PBEsol predicts that Fe2P2U (P4/nmm) (+0.5% biaxial strain in the (001) plane) has a net moment of 0.05 μB/atom.
PBEsol+SOC gives CoAu7Si2 (I4/mmm) (on the lattice of CoPt7Si2) a net moment of 0.17 μB/atom.
PBEsol gives BiCu3O4 (I-42m) a net moment of 0.05 μB/atom.
PBEsol predicts that O8ScTa2V (P2) (+1.5% biaxial strain in the (001) plane) has a net moment of 0.17 μB/atom.